DFT results

With PBEsol, we obtain for Re substituting for U in USbTe (P4/nmm) (1 in 8) a cell parameter a of 4.231 angstrom, a lattice parameter c of 8.843 angstrom, an average distance from the dopant site to its 9 nearest neighbors of 3.159 angstrom and a per-atom volume change ΔV/V0 of -0.633 %.
Calculations on Sr substituting for K (Sr_K) in K₂Pt (Fm-3m) (substituted fraction x = 1/16) with PET-MAD-S 1.6 (machine-learned potential) yield a ΔE_sub of -1.15 eV.
Calculations on a (001)-oriented surface of ZrAg₄ (Immm) (14.5 Å slab) with PBEsol yield a calculated energy gap of 0.00 eV.
With PBEsol, we obtain for the (110) surface of Na2LiCoH6 (Fm-3m) (4.9 Å film) a VBM depth below vacuum of 4.04 eV.
Calculations on the (001) surface of PdNi4Cu4 (I4/mmm) (5.3 Å film) with HSE06 yield a calculated energy gap of 0.00 eV.
With HISS, we obtain for a (100)-oriented surface of Sr₄Au₂N (I4/mmm) (12.6 Å slab) a WF of 2.50 eV.
Calculations on neutral Se on the Sn site (Se_Sn) in Hf₂ZrSn₂Se₁₀ (P-3m1) (calculated in a cell of 45 atoms) with r2SCAN+D3(BJ) yield a mean outward displacement of first-shell atoms from the defect site of -0.032 angstrom and a largest host-atom relaxation distance of 0.035 angstrom.
With HISS, we obtain for the (101) surface of Mo4Rh5Zn (P4/mmm) (8.1 Å film) a calculated energy gap of 0.00 eV.
Calculations on Mn substituting for Ru in OsRuP4 (P2/m) (1 in 8) with HSE06 yield a ΔE_sub of 2.27 eV.
With r2SCAN, we obtain for a neutral Cu vacancy in Ir4Cu3O12 (Im-3) (38-atom cell) a D(E) averaged from about 0.4 eV below to about 0.4 eV above EF of 0.773 states/eV per atom.
With r2SCAN, we obtain for W₃Si₅Ge (C2) an incompressibility of 229 GPa.
With r2SCAN+D3(BJ), we obtain for Br substituting for Te (site 2 of 2) in WMoSe2Te2 (P-3m1) (1 in 16) a calculated HOMO-LUMO energy gap ΔEHL of 0.000 eV.